{"formula": "Zr5NiSb3", "sg": "P63/mcm", "xc": "r2SCAN meta-GGA", "volume-specific absorption cross-section σ_abs/V of a small sphere in H₂O (400–700 nm) [μm²/μm³]": 14, "volume-specific absorption cross-section σ_abs/V of a small sphere in H₂O (700–1350 nm) [μm²/μm³]": 5.7}